First-principles data

compound	space group	functional	result
ZnGa5HfN7	C222, no. 21	DFT-r2SCAN	crystallographic density D_x 6.87 g/cm3; formation energy ΔE_cp relative to the most competing phases 58 meV/atom; cohesive energy per atom 4.71 eV per atom
Ti5Re2O14	P21/c, no. 14	DFT-r2SCAN	crystallographic density D_x 6.24 g/cm3; cohesive energy per atom 6.53 eV per atom; D(E_F) 0.165 per eV per atom